Crystal & Case & Method & Se Bader charge q (ground state) [e] & Se Bader charge variation ΔQ with respect to the perfect lattice [e] \\
\hline
2H-tungsten diselenide & rhenium incorporated on the tungsten sublattice adjacent to a selenium monovacancy, 2H polytype, at the measured lattice, charge -1, atom: Se with 1 Re at 2.47 Å and 2 W at 2.49 Å, 2.5 Å from the defect & r2SCAN & -0.50 & 0.04 \\